* AuAlO2 (space group R-3m), temperature: 300: Boltzmann equation in r2SCAN Tr(κ_L)/3 at 300 K from DFT (r2SCAN) and the Boltzmann transport equation 38.81 W/(m·K), lattice thermal conductivity along the least conductive direction at 300 K (BTE, r2SCAN) 35.21 W/(m·K), κ_ph anisotropy ratio (max/min, 300 K, r2SCAN-BTE) 1.15, average phonon broadening relative to mode frequency at 300 K from the BTE with the r2SCAN functional 0.79 %, r2SCAN BTE coherent share of κ_lat at 300 K 0.39 %